Computed values

| compound | symmetry | system | theory | remark | result |
|---|---|---|---|---|---|
| Fe2CoNiB4 | Pmc21 | 2 + 2 superlattice | PET-OMat-S (machine-learned potential) | - | bulk modulus B 270 GPa |
| BiSnSbTe4 | - | ultrathin sheet, 2L, θ = 180°, Te aligned over a deeper Te atom | rev-vdW-DF2 | doubtful | IP 4.95 eV |